| Formula | Space group | Case | Method | Remark | Result | experimental value |
|---|---|---|---|---|---|---|
| VN | P63mc | - | DFT (r2SCAN) | - | density of states at the Fermi level 0.448 states/eV per atom; mean magnitude of the group velocity on the Fermi surface 2.445 10⁵ m/s | - |
| Ir2TlPb2 intermetallic | P-3m1, no. 164 | +1.2% uniaxial strain along [0001] | DFT (PBE) | - | density of states at the Fermi level 0.347 states/eV per atom | - |
| tantalum platinum sulfide TaPtS4 | P2/m, no. 10 | on the lattice of VPtS4 | DFT-LDA | - | density of states at the Fermi level 0.676 states/eV per atom | - |
| lead iron oxide PbFeO2 | P4/mmm, no. 123 | - | DFT-LDA | - | density of states at the Fermi level 0.990 states/eV per atom; mean magnitude of the group velocity on the Fermi surface 1.771 10⁵ m/s; spin polarisation in the vicinity of the Fermi level -88.54 %; maximum spin magnetic moment on a single atom 3.596 μ_B | - |
| CoB | Cmcm | - | DFT (PBE) | - | density of states at the Fermi level 0.347 states/eV per atom; mean magnitude of the group velocity on the Fermi surface 3.176 10⁵ m/s | - |
| Au7Ag intermetallic | Pmmm, no. 47 | +1.5% uniaxial strain along [001], other dimensions held | DFT (PBE) | - | density of states at the Fermi level 0.287 states/eV per atom | - |
| delta-tantalum nitride | Fm-3m, no. 225 | - | DFT (r2SCAN) | doubtful | density of states at the Fermi level 0.351 states/eV per atom | - |
| TiSiTe2 | Pmm2, no. 25 | at 3 GPa | DFT (r2SCAN) | - | density of states at the Fermi level 0.460 states/eV per atom | - |
| TaGeSi | I4mm, no. 107 | +2% uniaxial strain along [110], other dimensions held | DFT (PBE) | - | density of states at the Fermi level 0.290 states/eV per atom; mean magnitude of the group velocity on the Fermi surface 7.628 10⁵ m/s; E_strained − E_unstrained 6.742 meV atom⁻¹; stress along the uniaxial loading direction (positive for tension) 6.901 GPa | - |
| ZrHfCu2 intermetallic | Pmma, no. 51 | on the lattice of ZrTiCu2 | DFT (PBEsol) | - | density of states at the Fermi level 0.847 states/eV per atom | - |
| Fe5Co2Pt3 intermetallic | P4/mmm, no. 123 | - | DFT (PBE) | - | density of states at the Fermi level 0.778 states/eV per atom; spin polarisation in the vicinity of the Fermi level -54.92 %; maximum spin magnetic moment on a single atom 3.048 μ_B | - |
| Hf3Co3Ge2Si | P-62m, no. 189 | on the lattice of Ti3Co3Ge2Si | DFT-LDA | - | density of states at the Fermi level 0.763 states/eV per atom | - |
| niobium vanadium silicide NbVSi2 | Cmmm, no. 65 | - | LDA (VWN) | - | density of states at the Fermi level 0.661 states/eV per atom; mean magnitude of the group velocity on the Fermi surface 4.900 10⁵ m/s | - |
| rock salt titanium nitride | - | -1% uniaxial strain along [001] | DFT (PBEsol) | - | density of states at the Fermi level 0.402 states/eV per atom; mean magnitude of the group velocity on the Fermi surface 7.395 10⁵ m/s; E_strained − E_unstrained 1.938 meV atom⁻¹; stress along the uniaxial loading direction (positive for tension) -6.574 GPa | - |
| lutetium niobium carbide LuNbC2 | R-3m, no. 166 | - | DFT (PBE) | - | density of states at the Fermi level 0.166 states/eV per atom; mean magnitude of the group velocity on the Fermi surface 5.197 10⁵ m/s | - |
| ScZn3Ag4 | Im-3m | - | DFT (PBE) | - | density of states at the Fermi level 0.507 states/eV per atom | - |
| CoSi (cobalt monosilicide) | Pmmn, no. 59 | - | DFT (PBE) | - | density of states at the Fermi level 0.598 states/eV per atom; mean magnitude of the group velocity on the Fermi surface 2.856 10⁵ m/s; spin polarisation in the vicinity of the Fermi level 13.11 %; maximum spin magnetic moment on a single atom 0.401 μ_B | - |
| rock salt aluminum phosphide | - | - | DFT (PBEsol) | - | density of states at the Fermi level 0.341 states/eV per atom; mean magnitude of the group velocity on the Fermi surface 6.517 10⁵ m/s; VRH shear modulus G 47.89 GPa; Hill Young's modulus EH 125.3 GPa; total energy per atom referenced to the wurtzite (B4) structure 204.3 meV atom⁻¹; ν (Hill average) 0.308 | - |
| Ni (nickel) | P6_3/mmc, no. 194 | no spin | optB86b-vdW | - | density of states at the Fermi level 3.881 states/eV per atom; mean magnitude of the group velocity on the Fermi surface 1.220 10⁵ m/s | - |
| WMoGeSi3 | P4mm, no. 99 | - | DFT-LDA | - | density of states at the Fermi level 0.111 states/eV per atom | - |
| Si5Ge2CSn2 | Imm2, no. 44 | at 6 GPa | DFT-LDA | - | density of states at the Fermi level 0.129 states/eV per atom | - |
| MnS (manganese sulfide) | P6_3/mmc, no. 194 | - | DFT (PBEsol) | - | density of states at the Fermi level 0.043 states/eV per atom; maximum spin magnetic moment on a single atom 3.894 μ_B | MnS (α, Fm-3m): ordered moment = 5 μB (for Mn, 4.2 K) |
| Mo4HgPb intermetallic | C2/m, no. 12 | at 12 GPa | vdW-DF-C09 | - | density of states at the Fermi level 0.678 states/eV per atom | - |
| barium titanium niobium oxide Ba2TiNbO6 | P4/mmm, no. 123 | - | vdW-DF-cx | - | density of states at the Fermi level 0.200 states/eV per atom | - |
| NiSi (nickel monosilicide) | P6_3/mmc, no. 194 | - | DFT (PBE) | - | density of states at the Fermi level 0.474 states/eV per atom; mean magnitude of the group velocity on the Fermi surface 6.949 10⁵ m/s | - |
| WTiCN | P-3m1, no. 164 | -0.75% biaxial strain in the (0001) plane | DFT (PBEsol) | - | density of states at the Fermi level 0.707 states/eV per atom; E_strained − E_unstrained 1.901 meV atom⁻¹; ⟨σ∥⟩ (tension positive) -4.000 GPa | - |
| Si7C | P3m1 | +1.6% uniaxial strain along [11-20], other dimensions held | DFT (r2SCAN) | - | density of states at the Fermi level 0.050 states/eV per atom | - |
| AlGa3N2P2 | P3m1, no. 156 | +2.4% biaxial strain in the (0001) plane | WC | - | density of states at the Fermi level 0.094 states/eV per atom | - |
| Au4PbSnP4 | Amm2 | -2.25% biaxial strain in the (001) plane, other dimensions held | DFT (r2SCAN) | doubtful | density of states at the Fermi level 0.299 states/eV per atom | - |
| InP (indium phosphide) | - | 2D sheet | DFT (PBE) | doubtful | density of states at the Fermi level 0.140 states/eV per atom | - |
| MnFeBr4 | - | sheet, +4% uniaxial strain in its plane, at right angles to a shortest lattice vector, other dimensions held | DFT (PBEsol) | - | density of states at the Fermi level 0.867 states/eV per atom; spin polarisation in the vicinity of the Fermi level -100 %; maximum spin magnetic moment on a single atom 4.360 μ_B; E_strained − E_unstrained 6.551 meV atom⁻¹; uniaxial membrane stress (negative in compression) 1.270 N/m | - |
| InBNSb | P3m1 | +1.5% biaxial strain in the (11-20) plane, other dimensions held | DFT (r2SCAN) | - | density of states at the Fermi level 0.149 states/eV per atom | - |